r²SCAN+rVV10 run on bare TiN (100) substrate, surface Ti atom (bonded to H and 5 N; 0.1 Å above the adsorbate-free surface's top heavy atom) beside adsorbed atomic H, adsorbed at a surface density of 0.86 × 10¹⁴ per cm² finished: titanium–hydrogen bond length = 1.76 Å, smallest bond length d(Ti–N) = 2.13 Å, distance from Ti to its farthest bonded N neighbor = 2.22 Å
r²SCAN+rVV10 run on clean C54 TiSi2(001) surface, surface Ti atom (bonded to H and 8 Si, and to C and Ga of the adsorbate; 0.1 Å above the adsorbate-free surface's top heavy atom) beside intact adsorbed GaEt3, adsorbed at a surface density of 0.64 × 10¹⁴ per cm² (remark: the thin slab distorts; the surface is metastable, as it has a lower form; at best metastable, as a reacted form is lower) finished: titanium–hydrogen bond length = 2.04 Å, smallest bond length d(Ti–Si) = 2.60 Å, distance from Ti to its farthest bonded Si neighbor = 2.98 Å, Ti–C bond length to the adsorbate = 2.48 Å, Ti–Ga bond length to the adsorbate = 2.92 Å